Relaxed structures from a DFT study of P substituting for Sc at the coincidence interface of Al3Sc(111) with N-terminated wurtzite AlN(000-1)

They can include metastable forms and reference structures, such as a clean host or a free molecule. Learned potentials proposed many of the starting structures, and made any amorphous part.

A periodic cell (Al133N52PSc26), relaxed in r2SCAN with the first 42 atoms held:
212
Lattice="11.5584 0 0 -5.7792 10.0099 0 0.4357 -1.8215 26.6868" pbc="T T T"
Al 9.463 2.091 21.524
N 1.896 -0.734 21.646
N 5.02 0.044 21.645
N 8.093 0.797 21.587
N -0.288 1.554 21.588
N 5.932 3.157 21.632
N -2.54 3.924 21.591
N 0.586 4.606 21.641
N 3.678 5.422 21.628
N -1.651 6.96 21.646
N 4.521 8.515 21.634
N 2.839 2.342 21.706
N 6.767 6.238 21.708
N 1.432 7.695 21.701
Al 0.093 -0.245 22.242
Al 3.24 0.523 22.241
Al 6.345 1.363 22.238
Al 4.173 3.673 22.249
Al -1.172 5.153 22.244
Al 1.919 5.875 22.246
Al 4.947 6.727 22.242
Al -3.413 7.491 22.241
Al -0.34 8.261 22.237
Al 8.54 -0.987 22.253
Al 1.031 2.829 22.266
Al 7.252 4.425 22.26
Al 2.216 -0.417 24.783
Al 5.123 -0.433 24.786
Al 5.075 4.538 24.823
Al 2.209 4.629 24.821
Al -2.12 7.066 24.789
Al 3.72 7.064 24.816
Al 8.05 -0.421 24.884
Al 10.939 -0.405 24.853
Al 6.552 2.018 24.858
Al 0.74 2.106 24.886
Sc 3.612 2.074 24.883
Al 7.989 4.525 24.888
Al -0.712 4.599 24.859
Sc 6.587 7.032 24.88
Sc 0.801 7.121 24.885
Sc 9.444 2.069 24.973
Al 3.245 2.199 0.539
Al 1.781 4.732 0.545
Al 4.685 4.695 0.526
Al 0.339 7.218 0.522
Al 6.116 7.191 0.545
Al -3.979 9.723 0.54
Al -1.105 9.713 0.538
Al 1.824 9.711 0.543
Al 4.699 9.721 0.526
Sc 0.377 2.228 0.585
Sc 6.139 2.173 0.58
Al 9.042 2.197 0.578
Al -1.098 4.729 0.582
Al 7.556 4.695 0.581
Sc -2.573 7.221 0.585
Sc 3.244 7.212 0.585
Al 0.366 0.524 2.938
Sc 3.255 0.522 2.915
Al 6.146 0.517 2.921
Sc 9.038 0.513 2.927
Al 1.807 3.028 2.926
Al 4.696 3.017 2.926
Al 7.589 3.018 2.947
Al -2.536 5.526 2.949
Sc 0.362 5.54 2.928
Al 3.246 5.532 2.935
Sc 6.127 5.521 2.926
Al -3.984 8.028 2.934
Al -1.09 8.032 2.923
Al 1.815 8.031 2.931
Al 4.695 8.026 2.938
Al -1.078 3.026 2.955
Al 1.807 1.344 5.281
Al 4.712 1.339 5.293
Al 7.601 1.329 5.303
Al 10.477 1.328 5.324
Al 0.375 3.849 5.304
Sc 3.253 3.847 5.284
Al 6.144 3.846 5.305
Al -1.07 6.348 5.302
Al 1.81 6.347 5.322
Al 4.694 6.348 5.313
Al 7.568 6.338 5.306
Al -2.523 8.841 5.287
Sc 0.379 8.848 5.27
Al 3.259 8.844 5.321
Sc 6.136 8.846 5.326
Sc 9.043 3.837 5.35
Al 4.676 -0.352 7.645
Al 3.296 2.109 7.649
Sc -2.558 7.131 7.641
Al 7.573 -0.363 7.7
Al 1.89 -0.308 7.65
Sc 6.201 2.139 7.663
Al 9.059 2.145 7.747
Sc 0.397 2.191 7.653
Al 1.854 4.637 7.704
Al 4.723 4.641 7.664
Al -1.046 4.668 7.71
Al 7.59 4.654 7.705
Al 0.349 7.165 7.67
Sc 3.261 7.16 7.724
Al 6.143 7.191 7.704
Al 10.508 -0.323 7.769
Al 4.741 2.824 9.922
Al -1.229 8.033 9.893
Al 5.927 0.318 10.01
Al 0.596 0.504 9.973
Al 1.703 7.958 10.031
Al -4.014 8.169 10.033
Sc 8.916 0.503 10.143
Al 2.047 2.824 10.056
Al -1.051 2.969 10.125
Al 7.578 3.033 10.137
Sc 0.412 5.391 10.133
Al 3.327 5.436 10.053
Al -2.536 5.466 10.071
Sc 6.173 5.544 10.063
Al 4.717 8.056 10.203
Sc 3.33 0.516 11.932
P -0.66 1.064 11.884
Sc 3.818 3.766 12.307
Al -3.151 7.27 12.334
Sc -0.002 8.387 12.305
Al 6.311 1.516 12.366
Al 0.769 3.013 12.362
Al 7.319 4.511 12.442
Al 1.968 6.165 12.446
Al 4.805 6.532 12.408
Al 2.945 8.75 12.416
Al 9.098 2.439 12.518
Al -1.321 5.073 12.472
N 3.209 0.563 14.128
N -3.436 7.486 14.235
N 8.597 -0.958 14.325
N 6.345 1.359 14.311
N 0.95 2.907 14.275
N 5.001 6.74 14.323
N 9.368 2.148 14.397
N 4.081 3.646 14.363
N 7.196 4.452 14.365
N -1.227 5.197 14.396
N 1.885 5.958 14.383
N -0.312 8.285 14.362
N 0.116 -0.2 14.719
Al 1.888 -0.708 14.808
Al 4.971 0.08 14.802
Al -0.378 1.579 14.846
Al 2.738 2.324 14.8
Al 8.11 0.821 14.884
Al 5.866 3.154 14.858
Al -2.586 3.935 14.926
Al 0.554 4.688 14.881
Al 3.664 5.454 14.886
Al 6.768 6.255 14.852
Al -1.653 7.008 14.859
Al 1.469 7.762 14.881
Al 4.587 8.533 14.906
N 1.978 -0.742 16.745
N 4.996 0.075 16.723
N 2.762 2.334 16.713
N 8.112 0.818 16.809
N -0.365 1.66 16.809
N 5.888 3.141 16.76
N -2.572 3.917 16.835
N 0.568 4.674 16.777
N 3.67 5.436 16.783
N 6.779 6.241 16.755
N -1.665 6.987 16.761
N 1.44 7.754 16.772
N 4.51 8.472 16.809
Al 0.129 -0.216 17.09
Al 8.551 -1 17.32
Al 3.229 0.559 17.3
Al 6.316 1.345 17.283
Al 9.44 2.116 17.344
Al 1.01 2.879 17.296
Al 4.095 3.627 17.274
Al 7.196 4.448 17.299
Al -1.204 5.203 17.295
Al 1.893 5.959 17.307
Al 4.999 6.72 17.325
Al -3.43 7.5 17.314
Al -0.336 8.282 17.277
N 0.132 -0.241 19.115
N 8.534 -1.011 19.213
N 3.23 0.564 19.208
N 6.307 1.34 19.183
N 1.054 2.866 19.197
N 4.116 3.632 19.189
N 7.204 4.45 19.199
N -1.191 5.202 19.194
N 1.892 5.944 19.21
N 5.005 6.714 19.222
N -3.437 7.48 19.218
N -0.328 8.27 19.196
N 9.445 2.101 19.344
Al 1.887 -0.729 19.721
Al 4.995 0.047 19.743
Al 8.035 0.749 19.683
Al -0.221 1.532 19.653
Al 5.893 3.145 19.736
Al -2.573 4.001 19.681
Al 0.579 4.647 19.745
Al 3.673 5.429 19.734
Al -1.654 6.988 19.742
Al 4.561 8.522 19.715
Al 2.818 2.353 19.773
Al 6.768 6.235 19.778
Al 1.432 7.717 19.767

A periodic cell (Al133N52PSc26), relaxed in r2SCAN with the first 42 atoms held:
212
Lattice="11.5584 0 0 -5.7792 10.0099 0 0.4357 -1.8215 26.6868" pbc="T T T"
Al 9.463 2.091 21.524
N 1.896 -0.734 21.646
N 5.02 0.044 21.645
N 8.093 0.797 21.587
N -0.288 1.554 21.588
N 5.932 3.157 21.632
N -2.54 3.924 21.591
N 0.586 4.606 21.641
N 3.678 5.422 21.628
N -1.651 6.96 21.646
N 4.521 8.515 21.634
N 2.839 2.342 21.706
N 6.767 6.238 21.708
N 1.432 7.695 21.701
Al 0.093 -0.245 22.242
Al 3.24 0.523 22.241
Al 6.345 1.363 22.238
Al 4.173 3.673 22.249
Al -1.172 5.153 22.244
Al 1.919 5.875 22.246
Al 4.947 6.727 22.242
Al -3.413 7.491 22.241
Al -0.34 8.261 22.237
Al 8.54 -0.987 22.253
Al 1.031 2.829 22.266
Al 7.252 4.425 22.26
Al 2.216 -0.417 24.783
Al 5.123 -0.433 24.786
Al 5.075 4.538 24.823
Al 2.209 4.629 24.821
Al -2.12 7.066 24.789
Al 3.72 7.064 24.816
Al 8.05 -0.421 24.884
Al 10.939 -0.405 24.853
Al 6.552 2.018 24.858
Al 0.74 2.106 24.886
Sc 3.612 2.074 24.883
Al 7.989 4.525 24.888
Al -0.712 4.599 24.859
Sc 6.587 7.032 24.88
Sc 0.801 7.121 24.885
Sc 9.444 2.069 24.973
Al 3.229 2.235 0.543
Al 4.666 4.729 0.525
Al 1.766 4.768 0.543
Al 6.098 7.226 0.543
Al 0.321 7.255 0.526
Al 1.804 9.749 0.544
Al -3.997 9.758 0.539
Al -1.122 9.75 0.539
Al 4.683 9.756 0.522
Sc 6.12 2.209 0.582
Al 9.022 2.234 0.581
Sc 0.36 2.268 0.582
Al 7.539 4.728 0.578
Al -1.116 4.767 0.58
Sc 3.222 7.247 0.582
Sc -2.59 7.258 0.583
Al 0.333 0.592 2.924
Sc 3.215 0.589 2.921
Al 6.109 0.586 2.93
Sc 9.003 0.581 2.926
Al -1.115 3.097 2.946
Al 1.777 3.101 2.931
Al 4.661 3.085 2.939
Al -2.571 5.594 2.948
Sc 0.328 5.606 2.923
Al 3.213 5.596 2.939
Sc 6.094 5.589 2.922
Al -4.014 8.095 2.923
Al -1.124 8.102 2.929
Al 1.778 8.098 2.933
Al 4.658 8.089 2.93
Al 7.549 3.085 2.95
Al 1.766 1.445 5.295
Al 4.658 1.444 5.307
Al 7.544 1.431 5.309
Al 10.426 1.428 5.301
Sc 3.213 3.948 5.316
Al 6.094 3.949 5.322
Sc 8.985 3.939 5.339
Al 0.328 3.962 5.3
Al -1.119 6.447 5.303
Al 1.769 6.448 5.312
Al 4.65 6.444 5.317
Al 7.528 6.44 5.303
Al -2.569 8.943 5.292
Sc 0.323 8.95 5.291
Al 3.21 8.943 5.314
Sc 6.101 8.941 5.274
Al 1.779 -0.169 7.65
Sc 0.291 2.336 7.628
Al 4.593 -0.207 7.671
Al 7.501 -0.228 7.691
Al 10.432 -0.201 7.657
Al 3.226 2.231 7.725
Sc 6.124 2.277 7.687
Al 8.972 2.266 7.705
Al -1.131 4.801 7.693
Al 1.782 4.779 7.696
Al 4.67 4.779 7.735
Al 7.541 4.788 7.723
Sc -2.614 7.27 7.663
Al 0.293 7.28 7.663
Sc 3.197 7.291 7.723
Al 6.092 7.33 7.686
Al 0.425 0.747 9.881
Al -1.289 8.174 9.925
Al 1.921 3.098 9.982
Al 1.669 8.092 10.049
Al 4.67 8.23 10.021
Al -4.048 8.417 10.037
Al 5.844 0.512 10.07
Sc 8.888 0.602 10.101
Al -1.159 3.131 10.084
Al 4.605 3.114 10.057
Al -2.52 5.634 10.12
Sc 0.356 5.56 10.071
Sc 6.213 5.759 10.092
Al 7.521 3.121 10.165
Al 3.308 5.574 10.229
Sc 3.265 0.703 12.001
Sc 0.043 -0.463 12.296
Al 0.729 2.753 12.31
Al -3.346 7.289 12.313
Sc -0.013 8.469 12.303
Al 6.264 1.567 12.443
Al 9.361 2.229 12.439
Al 7.474 4.49 12.42
Al -1.252 4.984 12.422
Al 1.855 6.217 12.391
Al 4.83 6.707 12.384
Al 2.986 8.854 12.434
P 4.317 3.031 12.554
N 3.231 0.493 14.219
N 0.999 2.84 14.248
N 7.251 4.388 14.339
N 1.926 5.906 14.307
N 5 6.647 14.32
N -3.427 7.427 14.256
N 0.131 -0.261 14.378
N 6.399 1.303 14.359
N 9.457 2.064 14.369
N 4.154 3.576 14.352
N -1.18 5.156 14.352
N -0.302 8.246 14.357
N 2.8 9.009 14.391
Al 1.935 -0.772 14.813
Al 5 0.036 14.835
Al 2.782 2.277 14.769
Al 0.597 4.634 14.831
Al 3.68 5.382 14.845
Al 6.784 6.173 14.832
Al -1.633 6.957 14.833
Al 8.149 0.778 14.896
Al -0.321 1.543 14.856
Al 5.945 3.104 14.871
Al -2.525 3.871 14.865
Al 1.475 7.711 14.865
Al 4.568 8.457 14.867
N 1.926 -0.766 16.731
N 5.012 0.032 16.745
N 2.793 2.312 16.701
N 0.59 4.628 16.74
N 6.796 6.191 16.739
N -1.655 6.953 16.744
N 8.142 0.793 16.82
N -0.317 1.564 16.784
N 5.916 3.11 16.766
N -2.533 3.867 16.797
N 3.684 5.389 16.751
N 1.46 7.701 16.763
N 4.572 8.465 16.768
Al 8.572 -1.034 17.291
Al 0.141 -0.263 17.256
Al 3.235 0.532 17.283
Al 6.338 1.311 17.287
Al 9.471 2.078 17.337
Al 1.045 2.842 17.279
Al 4.122 3.594 17.284
Al 7.234 4.407 17.289
Al -1.183 5.167 17.271
Al 1.91 5.912 17.298
Al 5.02 6.677 17.297
Al -3.426 7.459 17.295
Al -0.318 8.238 17.276
N 8.551 -1.037 19.193
N 0.137 -0.262 19.167
N 3.232 0.541 19.195
N 6.321 1.32 19.184
N 1.062 2.843 19.182
N 4.13 3.612 19.19
N 7.224 4.431 19.19
N -1.177 5.182 19.175
N 1.904 5.917 19.2
N 5.011 6.695 19.2
N -3.429 7.464 19.203
N -0.317 8.246 19.193
N 9.468 2.084 19.332
Al 1.91 -0.752 19.741
Al 5.005 0.028 19.739
Al 8.05 0.728 19.679
Al -0.211 1.529 19.681
Al 5.91 3.128 19.738
Al -2.558 3.988 19.682
Al 0.587 4.629 19.745
Al 3.682 5.409 19.736
Al -1.644 6.968 19.74
Al 4.556 8.49 19.736
Al 2.828 2.334 19.774
Al 6.777 6.216 19.775
Al 1.442 7.695 19.765

A periodic cell (Al133N52PSc26), relaxed in r2SCAN with the first 42 atoms held:
212
Lattice="11.5584 0 0 -5.7792 10.0099 0 0.4357 -1.8215 26.6868" pbc="T T T"
Al 9.463 2.091 21.524
N 1.896 -0.734 21.646
N 5.02 0.044 21.645
N 8.093 0.797 21.587
N -0.288 1.554 21.588
N 5.932 3.157 21.632
N -2.54 3.924 21.591
N 0.586 4.606 21.641
N 3.678 5.422 21.628
N -1.651 6.96 21.646
N 4.521 8.515 21.634
N 2.839 2.342 21.706
N 6.767 6.238 21.708
N 1.432 7.695 21.701
Al 0.093 -0.245 22.242
Al 3.24 0.523 22.241
Al 6.345 1.363 22.238
Al 4.173 3.673 22.249
Al -1.172 5.153 22.244
Al 1.919 5.875 22.246
Al 4.947 6.727 22.242
Al -3.413 7.491 22.241
Al -0.34 8.261 22.237
Al 8.54 -0.987 22.253
Al 1.031 2.829 22.266
Al 7.252 4.425 22.26
Al 2.216 -0.417 24.783
Al 5.123 -0.433 24.786
Al 5.075 4.538 24.823
Al 2.209 4.629 24.821
Al -2.12 7.066 24.789
Al 3.72 7.064 24.816
Al 8.05 -0.421 24.884
Al 10.939 -0.405 24.853
Al 6.552 2.018 24.858
Al 0.74 2.106 24.886
Sc 3.612 2.074 24.883
Al 7.989 4.525 24.888
Al -0.712 4.599 24.859
Sc 6.587 7.032 24.88
Sc 0.801 7.121 24.885
Sc 9.444 2.069 24.973
Al 3.255 2.213 0.539
Al 1.792 4.748 0.543
Al 4.693 4.71 0.524
Al 0.347 7.236 0.525
Al 6.127 7.206 0.544
Al -3.969 9.736 0.539
Al -1.096 9.727 0.542
Al 1.831 9.726 0.541
Al 4.709 9.735 0.524
Sc 0.386 2.245 0.581
Sc 6.149 2.186 0.58
Al 9.051 2.211 0.577
Al -1.091 4.746 0.579
Al 7.567 4.71 0.58
Sc -2.562 7.236 0.585
Sc 3.25 7.228 0.582
Al 6.16 0.541 2.93
Sc 9.055 0.541 2.921
Al 0.383 0.552 2.929
Sc 3.266 0.551 2.92
Al 4.711 3.045 2.923
Al 7.604 3.046 2.944
Al -1.064 3.058 2.947
Al 1.823 3.059 2.921
Sc 0.378 5.568 2.921
Al 3.262 5.561 2.93
Sc 6.145 5.552 2.925
Al -3.963 8.057 2.93
Al -1.074 8.061 2.938
Al 1.824 8.059 2.937
Al 4.71 8.052 2.932
Al -2.518 5.559 2.952
Al 1.833 1.382 5.291
Al 4.733 1.375 5.293
Al 7.631 1.363 5.298
Al 10.506 1.372 5.305
Al 0.397 3.898 5.301
Sc 3.277 3.883 5.271
Al 6.167 3.895 5.299
Sc 9.061 3.888 5.337
Al -1.043 6.387 5.32
Al 1.839 6.389 5.317
Al 4.723 6.387 5.314
Al 7.61 6.39 5.31
Al -2.494 8.882 5.306
Sc 0.398 8.881 5.312
Al 3.284 8.881 5.31
Sc 6.174 8.883 5.292
Al 3.325 2.17 7.646
Sc 6.239 2.204 7.625
Al 4.683 -0.288 7.72
Al 7.608 -0.311 7.695
Al 10.521 -0.267 7.665
Al 1.888 -0.249 7.674
Al 9.085 2.203 7.69
Sc 0.407 2.254 7.664
Al -1.041 4.71 7.72
Al 1.886 4.695 7.682
Al 4.752 4.702 7.655
Al 7.619 4.73 7.706
Sc -2.507 7.192 7.687
Al 0.388 7.203 7.732
Sc 3.301 7.221 7.725
Al 6.194 7.254 7.693
Al 0.516 0.649 9.924
Al 4.796 2.877 9.873
Al 6.077 0.409 9.98
Al 2.116 2.917 10.039
Al 3.374 5.475 10.018
Al -1.027 8.086 10.047
Sc 8.992 0.535 10.071
Al -1.061 2.99 10.116
Al 7.652 3.056 10.079
Sc 0.466 5.371 10.086
Sc 6.218 5.628 10.097
Al 4.76 8.146 10.055
Al -3.905 8.316 10.068
Al -2.473 5.557 10.174
Al 1.752 7.981 10.237
Sc 3.364 0.455 12.002
Sc 0.155 -0.594 12.317
Al 6.412 1.595 12.313
Al 0.793 2.843 12.326
Sc 3.946 3.817 12.283
Al 9.331 2.203 12.427
Al 7.413 4.401 12.43
Al -1.243 4.903 12.42
Al 1.971 6.098 12.381
Al 4.751 6.623 12.419
Al -3.14 7.443 12.42
Al 3.04 8.929 12.399
P -0.9 8.407 12.551
N 3.193 0.58 14.22
N 6.347 1.333 14.255
N 0.959 2.872 14.277
N -1.228 5.162 14.341
N 1.851 5.978 14.318
N -3.467 7.451 14.323
N 2.747 9.017 14.324
N 0.109 -0.236 14.381
N 9.434 2.062 14.361
N 4.08 3.645 14.356
N 7.222 4.415 14.356
N 4.99 6.706 14.366
N -0.385 8.251 14.361
Al 1.916 -0.725 14.836
Al 4.962 0.077 14.776
Al 2.747 2.336 14.809
Al 5.87 3.133 14.831
Al 0.55 4.672 14.836
Al 1.414 7.753 14.844
Al 8.098 0.795 14.856
Al -0.347 1.56 14.857
Al -2.562 3.869 14.864
Al 3.637 5.447 14.864
Al 6.755 6.2 14.859
Al -1.69 6.938 14.869
Al 4.534 8.494 14.871
N 1.906 -0.738 16.744
N 4.988 0.055 16.711
N 2.764 2.339 16.724
N 5.884 3.122 16.74
N 0.56 4.654 16.745
N 1.416 7.742 16.744
N 8.103 0.81 16.786
N -0.342 1.583 16.788
N -2.557 3.877 16.796
N 3.646 5.435 16.768
N 6.769 6.207 16.762
N -1.677 6.962 16.765
N 4.533 8.503 16.77
Al 8.535 -1.007 17.291
Al 0.116 -0.239 17.261
Al 3.22 0.558 17.284
Al 6.307 1.33 17.276
Al 9.442 2.087 17.327
Al 1.016 2.866 17.285
Al 4.096 3.628 17.267
Al 7.205 4.415 17.281
Al -1.209 5.175 17.286
Al 1.873 5.948 17.297
Al 4.991 6.708 17.299
Al -3.452 7.477 17.301
Al -0.351 8.268 17.284
N 8.531 -1.022 19.191
N 0.124 -0.251 19.169
N 3.223 0.554 19.196
N 6.306 1.331 19.176
N 1.046 2.858 19.186
N 4.118 3.63 19.183
N 7.208 4.436 19.186
N -1.195 5.188 19.184
N 1.883 5.937 19.2
N 4.996 6.714 19.203
N -3.443 7.476 19.207
N -0.335 8.261 19.195
N 9.451 2.088 19.328
Al 1.9 -0.741 19.741
Al 4.992 0.041 19.744
Al 8.034 0.74 19.682
Al -0.224 1.539 19.678
Al 5.894 3.139 19.737
Al -2.575 3.991 19.683
Al 0.574 4.641 19.748
Al 3.667 5.424 19.732
Al -1.659 6.977 19.741
Al 4.541 8.503 19.737
Al 2.818 2.349 19.769
Al 6.762 6.225 19.771
Al 1.426 7.709 19.769

A periodic cell (Al133N52PSc26), relaxed in r2SCAN with the first 42 atoms held:
212
Lattice="11.5584 0 0 -5.7792 10.0099 0 0.4357 -1.8215 26.6868" pbc="T T T"
Al 9.463 2.091 21.524
N 1.896 -0.734 21.646
N 5.02 0.044 21.645
N 8.093 0.797 21.587
N -0.288 1.554 21.588
N 5.932 3.157 21.632
N -2.54 3.924 21.591
N 0.586 4.606 21.641
N 3.678 5.422 21.628
N -1.651 6.96 21.646
N 4.521 8.515 21.634
N 2.839 2.342 21.706
N 6.767 6.238 21.708
N 1.432 7.695 21.701
Al 0.093 -0.245 22.242
Al 3.24 0.523 22.241
Al 6.345 1.363 22.238
Al 4.173 3.673 22.249
Al -1.172 5.153 22.244
Al 1.919 5.875 22.246
Al 4.947 6.727 22.242
Al -3.413 7.491 22.241
Al -0.34 8.261 22.237
Al 8.54 -0.987 22.253
Al 1.031 2.829 22.266
Al 7.252 4.425 22.26
Al 2.216 -0.417 24.783
Al 5.123 -0.433 24.786
Al 5.075 4.538 24.823
Al 2.209 4.629 24.821
Al -2.12 7.066 24.789
Al 3.72 7.064 24.816
Al 8.05 -0.421 24.884
Al 10.939 -0.405 24.853
Al 6.552 2.018 24.858
Al 0.74 2.106 24.886
Sc 3.612 2.074 24.883
Al 7.989 4.525 24.888
Al -0.712 4.599 24.859
Sc 6.587 7.032 24.88
Sc 0.801 7.121 24.885
Sc 9.444 2.069 24.973
Al 3.218 2.219 0.538
Al 4.657 4.715 0.526
Al 1.756 4.751 0.541
Al 0.311 7.24 0.525
Al 6.089 7.21 0.544
Al -4.007 9.741 0.538
Al -1.131 9.732 0.538
Al 1.795 9.732 0.542
Al 4.674 9.738 0.523
Sc 6.111 2.192 0.577
Al 9.012 2.217 0.578
Sc 0.348 2.251 0.585
Al 7.529 4.714 0.578
Al -1.126 4.752 0.579
Sc -2.599 7.241 0.582
Sc 3.212 7.232 0.578
Al 0.315 0.559 2.928
Sc 3.196 0.557 2.917
Al 6.091 0.551 2.925
Sc 8.99 0.55 2.925
Al -1.133 3.068 2.948
Al 1.755 3.067 2.923
Al 4.646 3.054 2.924
Al 7.533 3.056 2.946
Al -2.589 5.566 2.948
Sc 0.309 5.575 2.922
Al 3.196 5.569 2.926
Sc 6.078 5.561 2.93
Al -4.033 8.064 2.926
Al -1.142 8.069 2.931
Al 1.757 8.068 2.931
Al 4.643 8.059 2.928
Al 1.736 1.393 5.296
Al 4.63 1.394 5.281
Al 7.53 1.386 5.298
Al 10.414 1.391 5.308
Al 0.297 3.918 5.307
Sc 3.18 3.899 5.268
Al 6.068 3.902 5.311
Sc 8.961 3.9 5.33
Al -1.149 6.4 5.313
Al 1.739 6.4 5.304
Al 4.627 6.395 5.319
Al 7.503 6.396 5.323
Al -2.603 8.896 5.3
Sc 0.298 8.904 5.297
Al 3.192 8.899 5.307
Sc 6.07 8.89 5.281
Al 3.188 2.191 7.627
Sc 6.09 2.182 7.64
Al 1.738 -0.251 7.674
Al 4.543 -0.266 7.681
Al 7.477 -0.292 7.702
Al 10.41 -0.254 7.671
Al 8.948 2.222 7.692
Sc 0.286 2.293 7.674
Al 1.764 4.73 7.663
Al 4.65 4.713 7.69
Al -1.178 4.751 7.72
Sc -2.646 7.214 7.68
Al 0.257 7.222 7.678
Sc 3.164 7.249 7.685
Al 7.455 4.741 7.761
Al 6.047 7.214 7.771
Al 0.406 0.666 9.904
Al 4.629 2.833 9.958
Al 1.949 3.027 10.002
Al 7.474 3.121 10.003
Al 3.304 5.585 9.993
Al 1.682 8.031 10.037
Al -1.338 8.11 9.959
Al 5.848 0.42 10.059
Sc 8.844 0.579 10.102
Al -1.216 3.11 10.129
Sc 0.348 5.503 10.085
Al -4.181 8.212 10.075
Al 4.63 8.172 10.052
Al -2.719 5.572 10.173
P 5.576 4.864 11.089
Sc 3.222 0.556 11.966
Sc 0.068 -0.503 12.322
Al 6.677 1.461 12.332
Al 0.743 2.608 12.345
Sc 3.549 3.84 12.31
Al -3.038 7.472 12.322
Sc 0.017 8.447 12.297
Al 7.595 4.27 12.424
Al -1.256 4.987 12.406
Al 1.913 6.264 12.406
Al 4.66 6.701 12.395
Al 2.951 8.931 12.44
Al 9.48 2.133 12.475
N 3.267 0.551 14.159
N -3.38 7.459 14.246
N 6.406 1.343 14.275
N 1.016 2.853 14.296
N 4.105 3.631 14.34
N 7.267 4.411 14.311
N -1.175 5.161 14.338
N 5.04 6.697 14.304
N 8.599 -0.979 14.406
N 0.158 -0.253 14.404
N 9.489 2.067 14.412
N 1.916 5.935 14.361
N -0.279 8.274 14.362
Al 1.968 -0.742 14.804
Al 5.029 0.072 14.805
Al 2.798 2.311 14.82
Al 5.898 3.141 14.805
Al 0.6 4.647 14.845
Al 6.822 6.205 14.81
Al -1.599 6.97 14.837
Al 8.156 0.805 14.903
Al -0.296 1.548 14.878
Al -2.51 3.876 14.873
Al 3.694 5.427 14.88
Al 1.486 7.736 14.883
Al 4.589 8.486 14.892
N 1.954 -0.745 16.723
N 5.024 0.059 16.722
N 2.805 2.321 16.727
N 5.919 3.126 16.725
N 6.812 6.211 16.723
N -1.635 6.966 16.745
N 8.139 0.812 16.821
N -0.304 1.573 16.807
N -2.526 3.882 16.799
N 0.594 4.642 16.756
N 3.699 5.428 16.776
N 1.469 7.728 16.777
N 4.584 8.485 16.784
Al 8.58 -1.014 17.299
Al 0.162 -0.249 17.261
Al 3.255 0.546 17.295
Al 6.34 1.339 17.282
Al 9.479 2.09 17.336
Al 1.05 2.856 17.29
Al 4.136 3.618 17.269
Al 7.236 4.419 17.273
Al -1.175 5.179 17.282
Al 1.914 5.935 17.302
Al 5.039 6.699 17.308
Al -3.408 7.473 17.288
Al -0.308 8.262 17.273
N 8.557 -1.024 19.197
N 0.149 -0.256 19.17
N 3.242 0.547 19.2
N 6.322 1.333 19.179
N 1.068 2.853 19.19
N 4.138 3.623 19.183
N 7.226 4.438 19.179
N -1.175 5.191 19.182
N 1.907 5.928 19.204
N 5.023 6.707 19.207
N -3.422 7.473 19.198
N -0.314 8.26 19.191
N 9.471 2.091 19.333
Al 1.918 -0.746 19.744
Al 5.011 0.037 19.744
Al 8.052 0.738 19.679
Al -0.206 1.536 19.68
Al 5.912 3.139 19.739
Al -2.557 3.994 19.681
Al 0.592 4.638 19.747
Al 3.687 5.418 19.733
Al -1.639 6.978 19.74
Al 4.563 8.499 19.738
Al 2.835 2.344 19.772
Al 6.784 6.223 19.775
Al 1.446 7.705 19.765
